DFT results

MnAg$_{3}$Au$_{4}$ (space group I4/mmm), 197Au Mössbauer spectrum / DFT (r2SCAN) / quadrupole splitting ΔE$_{Q}$ of Au 0.49 mm/s / electric field gradient (EFG) V$_{zz}$ at gold nuclei 4.15 ×10²¹ V/m² / Au quadrupolar asymmetry parameter η$_{Q}$ 0.82
Sc3Cu2Au (space group P4/mmm), 197Au Mössbauer spectrum / DFT (r2SCAN) / quadrupole splitting ΔE$_{Q}$ of Au -1.11 mm/s / electric field gradient (EFG) V$_{zz}$ at gold nuclei -10.4 ×10²¹ V/m² / Au quadrupolar asymmetry parameter η$_{Q}$ 0.00
Ca$_{8}$Ir$_{2}$Pd (space group Cm), 193Ir Mössbauer spectrum / DFT (r2SCAN) / quadrupole splitting ΔE$_{Q}$ of Ir -1.67 mm/s / electric field gradient (EFG) V$_{zz}$ at iridium nuclei -10.8 ×10²¹ V/m² / Ir quadrupolar asymmetry parameter η$_{Q}$ 0.20
CsK$_{2}$AuO$_{2}$ (space group Pnma), 197Au Mössbauer spectrum / DFT (r2SCAN) / quadrupole splitting ΔE$_{Q}$ of Au -6.16 mm/s / electric field gradient (EFG) V$_{zz}$ at gold nuclei -58.1 ×10²¹ V/m² / Au quadrupolar asymmetry parameter η$_{Q}$ 0.00
Ag4AuZn5 (space group P4/mmm), 197Au Mössbauer spectrum / DFT (r2SCAN) / quadrupole splitting ΔE$_{Q}$ of Au -0.25 mm/s / electric field gradient (EFG) V$_{zz}$ at gold nuclei -2.34 ×10²¹ V/m² / Au quadrupolar asymmetry parameter η$_{Q}$ 0.00
PaCo$_{2}$Ir (space group P4/mmm), 193Ir Mössbauer spectrum / DFT (r2SCAN) / quadrupole splitting ΔE$_{Q}$ of Ir -3.24 mm/s / electric field gradient (EFG) V$_{zz}$ at iridium nuclei -21.0 ×10²¹ V/m² / Ir quadrupolar asymmetry parameter η$_{Q}$ 0.00
Y$_{3}$IrAl$_{3}$SnSi (space group P-6), 193Ir Mössbauer spectrum / DFT (r2SCAN) / quadrupole splitting ΔE$_{Q}$ of Ir 0.14 mm/s / electric field gradient (EFG) V$_{zz}$ at iridium nuclei 0.92 ×10²¹ V/m² / Ir quadrupolar asymmetry parameter η$_{Q}$ 0.00
Ti3Ir2Ga3 (space group P-62m), 193Ir Mössbauer spectrum / DFT (r2SCAN) / quadrupole splitting ΔE$_{Q}$ of Ir 1.52 mm/s / electric field gradient (EFG) V$_{zz}$ at iridium nuclei 9.87 ×10²¹ V/m² / Ir quadrupolar asymmetry parameter η$_{Q}$ 0.00
Ca$_{6}$Pt$_{5}$Au (space group Immm), 197Au Mössbauer spectrum / DFT (r2SCAN) / quadrupole splitting ΔE$_{Q}$ of Au 0.27 mm/s / electric field gradient (EFG) V$_{zz}$ at gold nuclei 2.58 ×10²¹ V/m² / Au quadrupolar asymmetry parameter η$_{Q}$ 0.11
TiIr (space group Cmcm), 193Ir Mössbauer spectrum / DFT (r2SCAN) / quadrupole splitting ΔE$_{Q}$ of Ir 0.60 mm/s / electric field gradient (EFG) V$_{zz}$ at iridium nuclei 3.90 ×10²¹ V/m² / Ir quadrupolar asymmetry parameter η$_{Q}$ 0.13
CaLa2Ir (space group R-3m), 193Ir Mössbauer spectrum / DFT (r2SCAN) / quadrupole splitting ΔE$_{Q}$ of Ir -0.50 mm/s / electric field gradient (EFG) V$_{zz}$ at iridium nuclei -3.23 ×10²¹ V/m² / Ir quadrupolar asymmetry parameter η$_{Q}$ 0.00
Ca$_{2}$MgAu$_{2}$ (space group P4/mbm), 197Au Mössbauer spectrum / DFT (r2SCAN) / quadrupole splitting ΔE$_{Q}$ of Au 1.38 mm/s / electric field gradient (EFG) V$_{zz}$ at gold nuclei 12.7 ×10²¹ V/m² / Au quadrupolar asymmetry parameter η$_{Q}$ 0.41
YIrSn$_{2}$ (space group Cmcm), 193Ir Mössbauer spectrum / DFT (r2SCAN) / quadrupole splitting ΔE$_{Q}$ of Ir 1.99 mm/s / electric field gradient (EFG) V$_{zz}$ at iridium nuclei 12.2 ×10²¹ V/m² / Ir quadrupolar asymmetry parameter η$_{Q}$ 0.58
Y$_{3}$Mg$_{3}$CuAuZn (space group P-6), 197Au Mössbauer spectrum / DFT (r2SCAN) / quadrupole splitting ΔE$_{Q}$ of Au 2.00 mm/s / electric field gradient (EFG) V$_{zz}$ at gold nuclei 18.9 ×10²¹ V/m² / Au quadrupolar asymmetry parameter η$_{Q}$ 0.00
Sc$_{4}$IrPt$_{2}$ (space group R-3m), 193Ir Mössbauer spectrum / DFT (r2SCAN) / quadrupole splitting ΔE$_{Q}$ of Ir 0.08 mm/s
La2Rh3IrSb4 (space group P-4m2), 193Ir Mössbauer spectrum / DFT (r2SCAN) / quadrupole splitting ΔE$_{Q}$ of Ir -2.43 mm/s / electric field gradient (EFG) V$_{zz}$ at iridium nuclei -15.8 ×10²¹ V/m² / Ir quadrupolar asymmetry parameter η$_{Q}$ 0.00
La$_{4}$PdAu (space group P4/mcc), 197Au Mössbauer spectrum / DFT (r2SCAN) / quadrupole splitting ΔE$_{Q}$ of Au 0.38 mm/s / electric field gradient (EFG) V$_{zz}$ at gold nuclei 3.63 ×10²¹ V/m² / Au quadrupolar asymmetry parameter η$_{Q}$ 0.00
Y2IrCu (space group P21/m), 193Ir Mössbauer spectrum / DFT (r2SCAN) / quadrupole splitting ΔE$_{Q}$ of Ir 1.98 mm/s / electric field gradient (EFG) V$_{zz}$ at iridium nuclei 12.8 ×10²¹ V/m² / Ir quadrupolar asymmetry parameter η$_{Q}$ 0.03
Ba5RhAu2 (space group C2/c), 197Au Mössbauer spectrum / DFT (r2SCAN) / quadrupole splitting ΔE$_{Q}$ of Au -1.13 mm/s / electric field gradient (EFG) V$_{zz}$ at gold nuclei -9.53 ×10²¹ V/m² / Au quadrupolar asymmetry parameter η$_{Q}$ 0.85
AgAuBr$_{3}$ (space group P-1), 197Au Mössbauer spectrum / r2SCAN+rVV10 / quadrupole splitting ΔE$_{Q}$ of Au -1.08 mm/s / electric field gradient (EFG) V$_{zz}$ at gold nuclei -9.48 ×10²¹ V/m² / Au quadrupolar asymmetry parameter η$_{Q}$ 0.68
La$_{3}$AuIn$_{3}$ (space group C2/m), 197Au Mössbauer spectrum / DFT (r2SCAN) / quadrupole splitting ΔE$_{Q}$ of Au 1.92 mm/s / electric field gradient (EFG) V$_{zz}$ at gold nuclei 17.9 ×10²¹ V/m² / Au quadrupolar asymmetry parameter η$_{Q}$ 0.19
Y$_{3}$Ir$_{2}$AuZn$_{3}$ (space group P-62m), 197Au Mössbauer spectrum / DFT (r2SCAN) / quadrupole splitting ΔE$_{Q}$ of Au 1.32 mm/s / electric field gradient (EFG) V$_{zz}$ at gold nuclei 12.5 ×10²¹ V/m² / Au quadrupolar asymmetry parameter η$_{Q}$ 0.00
RhIrGe2 (space group Pmn21), 193Ir Mössbauer spectrum / DFT (r2SCAN) / quadrupole splitting ΔE$_{Q}$ of Ir 3.31 mm/s / electric field gradient (EFG) V$_{zz}$ at iridium nuclei 20.8 ×10²¹ V/m² / Ir quadrupolar asymmetry parameter η$_{Q}$ 0.43
Rh3Ir2Pt (space group P4/mmm), 193Ir Mössbauer spectrum / DFT (r2SCAN) / quadrupole splitting ΔE$_{Q}$ of Ir 0.02 mm/s